DFT results

Task: estimate the PBEsol result for Ag2Al2Cu (I4/mmm) (remark: doubtful).
Answer: DOS near E_F (about ±0.2 eV) 0.197 states/eV per atom

Task: estimate the LDA result for Ga2Ge2Te5 (P-3m1).
Answer: DOS near E_F (about ±0.2 eV) 0.367 states/eV per atom

Task: estimate the TPSS result for LuPb2 (I4/mmm).
Answer: DOS near E_F (about ±0.2 eV) 0.866 states/eV per atom

Task: estimate the LDA result for 1T-Se2Ti (P-3m1) ((0001) in-plane biaxial strain of +0.8%).
Answer: DOS near E_F (about ±0.2 eV) 0.320 states/eV per atom, average v_F 3.785 10⁵ m/s, strain energy per atom 1.147 meV atom⁻¹ and average in-plane stress (tensile positive) 1.163 GPa

Q: What does LDA give for B2 FeTi (under biaxial strain of +3.6% in the (001) plane, other dimensions fixed) (remark: doubtful)?
A: The DOS near E_F (about ±0.2 eV) is 0.371 states/eV per atom.

Task: estimate the AM05 result for NaHgSc2Te4 (P4/mmm).
Answer: DOS near E_F (about ±0.2 eV) 0.321 states/eV per atom

Q: What does r2SCAN give for LaTiPt2 (Fm-3m) (remark: not the ground state)?
A: The DOS near E_F (about ±0.2 eV) is 0.988 states/eV per atom, the average v_F is 3.557 10⁵ m/s, the DOS spin polarization near E_F is 51.87 % and the largest atomic spin magnetic moment is 1.377 Bohr magnetons.

Task: estimate the LDA result for MoNiP2 (P63/mmc) (+1.2% strain applied along the [0001] axis).
Answer: DOS near E_F (about ±0.2 eV) 0.289 states/eV per atom, strain energy per atom 1.685 meV atom⁻¹ and tension-positive uniaxial stress 3.235 GPa

Task: estimate the LDA result for MoReSe4 (P-6m2) (on the lattice of MoReS4).
Answer: DOS near E_F (about ±0.2 eV) 0.453 states/eV per atom

Task: estimate the PBE+D3(BJ) result for α-Tl.
Answer: DOS near E_F (about ±0.2 eV) 0.423 states/eV per atom, direction-averaged ω_p 7.513 eV, Drude plasma frequency for light polarized in the basal plane 7.007 eV, Drude plasma energy ħω_p along the c axis 8.435 eV, (ρλ)_avg over directions 11.23 10⁻¹⁶ Ω m² and resistivity–mean free path product in the basal plane 12.91 10⁻¹⁶ Ω m²

Q: What does RPBE+D3 give for CGe3 (P3m1)?
A: The DOS near E_F (about ±0.2 eV) is 0.087 states/eV per atom.

Q: What does PBEsol give for φ-AgIn2 (I4/mcm)?
A: The DOS near E_F (about ±0.2 eV) is 0.396 states/eV per atom.